* polar orthorhombic Hf₀.₅Zr₀.₅O₂ (space group 29) with cation-site Fe at 12.5% and compensating O vacancies on 3.12% of the O sublattice, zero stress, single Hf₁₄Zr₁₄Fe₄O₆₂ SQS, homogeneous polarization switching via the tetragonal phase: r²SCAN+rVV10 volume per cation site (at the transition state) 33.33 Å³, calculated band gap (at the transition state) 1.88 eV